First-principles data

| compound | system | functional | remark | vacuum potential energy step change from the unmodified surface, relative to the deep-slab potential [eV] |
|---|---|---|---|---|
| Cl-terminated Si0.5Ge0.5(100)-(2×1) (one Cl per dimer atom) after adsorption of 3.3 O atoms/nm² | cell area 1.23 nm² | HSE06//r2SCAN+rVV10 | a rebuilt layer, which a real surface needn't reach; one random arrangement of the alloy; r2SCAN+rVV10 missed its lab check on level shifts | 0.01 |
| amorphous HfO2 with 6.7 × 10¹⁴ OH cm⁻² originally, after conversion of 1.7 × 10¹⁴ cm⁻² of them to Br | cell area 1.20 nm² | HSE06//r2SCAN+rVV10 | a rebuilt layer, which a real surface needn't reach; one patch of a glass that a learned potential made | 0.99 |
| Si(100)-(2×1):H (one H on each dimer atom) with 6.8 H per nm² replaced by F | cell area 1.18 nm² | rev-vdW-DF2//r2SCAN+rVV10 | r2SCAN+rVV10 missed its lab check on level shifts | 1.56 |
| (0001)-oriented α-Al2O3 with 2.9 HBr/nm² adsorbed on a previously adsorbate-free surface | cell area 1.37 nm² | RPBE//r2SCAN+rVV10 | - | 1.94 |
| α-SiO2(0001) (quartz, bare siloxane termination + 4.9 adsorbed HBr per nm²) | cell area 1.44 nm² | HSE06//r2SCAN+rVV10 | a rebuilt layer, which a real surface needn't reach | -0.77 |
| AlN(10-10), with one OH on each top Al and one H on each top N, after adsorbing 8.6 HCl per nm² | 0.93 nm² cell | rev-vdW-DF2//r2SCAN+rVV10 | a rebuilt layer, which a real surface needn't reach; the starting surface has a lower form | 1.46 |